MnP-type iron(III) phosphide by PBE -> magnetic moment per atom 0.00 μ_B/atom